Computed values

Crystal, Space group, System, Theory, Remark, Substitution energy [eV]
ZrRhSn, P-62c, "Ag substituting for Rh (9-fold site), 1 in 12", PBEsol, -, 2.2
monoclinic Co3Ge3PdSi, "Cm, #8", "Cu substitutional on Pd, site fraction 1/4", HSE06, -, 1.1
BaCo2S3, Cmcm, "As substituting for S (4-fold site), 1 in 12", r2SCAN+rVV10, doubtful: it includes the strain energy of another functional's geometry, 0.9
Ga3Al4PAs6, Cm, "Cd substituting for Ga (next to 2 As and 2 P), 1 in 6", HSE06, doubtful: it includes the strain energy of another functional's geometry, 1.6
O2Ti-II, -, "Mn substitutional on Ti, site fraction 1/8", mBEEF, doubtful: it includes the strain energy of another functional's geometry, 4.1
triclinic zirconium molybdenum carbide (Zr2Mo2C3), "P-1, #2", "Cl substitutional on C (next to 3 Mo and 3 Zr), site fraction 1/15", optPBE-vdW, doubtful: it includes the strain energy of another functional's geometry, 2.5
Sc4SbTe3, Cmmm, "Bi substituting for Sb, 1 in 4", BEEF-vdW, doubtful: it includes the strain energy of another functional's geometry, 0.7
tetragonal O4SiZn2, "I-42d, #122", "Pb substitutional on Zn, site fraction 1/8", PET-OMat-S (machine-learned potential), -, 1.5
SrCO3, Imm2, "Si substituting for C, 1 in 8", HSE06, doubtful, -1.4
monoclinic ordered Mg0.125Zn0.875O, "C2/m, #12", "Ni substitutional on Zn (site 1 of 4), site fraction 1/21", HSE06, -, -0.1
SnGeSi6, Amm2, "C substituting for Ge, 1 in 4", SOGGA, -, 1.7
triclinic titanium nickel arsenide (Ti2NiAs), "P-1, #2", "P substitutional on As, site fraction 1/8", PBEsol, doubtful: it relaxed to a cell whose proportions differ from the given one's by over 8%, -0.8
tetragonal Eu-Zn compound EuZn11, "I4_1/amd, #141", "Au substitutional on Zn (site 1 of 3), site fraction 1/22", r2SCAN, -, -0.6
tetragonal europium cobalt phosphide (EuCo2P2), "I4/mmm, #139", "Ni substitutional on Co, site fraction 1/10", PBEsol, -, 0.2
cubic Rh-Sn compound Rh7Sn, "Fm-3m, #225", "Ge substitutional on Sn, site fraction 1/4", PBEsol, -, -0.2
antiperovskite AlCCe3, -, "Sn substitutional on Al, site fraction 1/8", HSE06, doubtful: it includes the strain energy of another functional's geometry, -1.8